With hybrid DFT (HSE06), we obtain for BaSrCu4B4O12 [I422] (remark: not the ground state) a maximum atom-resolved spin moment of 0.700 μ_B.

With DFT-PBE, we obtain for monoclinic Mg₃Mn₂O₅ [C2/m, #12] (remark: not the ground state) a maximum atom-resolved spin moment of 4.822 μ_B.

Calculations on Ti2Cl3I3 [Pm] with DFT (r2SCAN) yield a maximum atom-resolved spin moment of 0.004 μ_B.

With PBE+D3(BJ), we obtain for a nanosheet of monoclinic S₁₀Sn₄V [C2/m, #12] (2 monolayers) a maximum atom-resolved spin moment of 0.910 μ_B.

Calculations on the neutral Va_Si defect (site 1 of 3) in trigonal C₅Si₃Ti₂ [P3m1, #156] (cell size N_atoms = 30) with DFT (r2SCAN) yield a maximum atom-resolved spin moment of 0.337 μ_B.

Calculations on the (110) cubic Cs₂F₆FeNa surface [Fm3̄m, #225] (6.1 Å thick film) with LDA+U yield a maximum atom-resolved spin moment of 4.236 μ_B.

With WC, we obtain for a neutral In-on-As antisite in In2Ga2P3As [R3m] (32-atom cell) a maximum atom-resolved spin moment of 0.000 μ_B.

Calculations on the (100) tetragonal FeGeTe₄Tl₂ surface [I4̄2m, #121] (4.1 Å thick film) with DFT-PBE yield a maximum atom-resolved spin moment of 3.162 μ_B.

Calculations on monoclinic HfO₈Ti₂V [Pm, #6] with WC yield a maximum atom-resolved spin moment of 0.972 μ_B.

Calculations on monoclinic CoF₈Mn₂Zn [P2/m, #10] with DFT-PBE yield a maximum atom-resolved spin moment of 4.479 μ_B and an E_mix (ref. Co₃ZnF₈ and Mn₃ZnF₈, both P2/m) of 3.429 meV/atom.

Calculations on monoclinic Gd₂LuO₆Sc [P2₁/c, #14] with RPBE+U yield a maximum atom-resolved spin moment of 6.836 μ_B.

Calculations on cubic CoCuO₈Rh₄ [F4̄3m, #216] with DFT-PBE yield a maximum atom-resolved spin moment of 2.499 μ_B.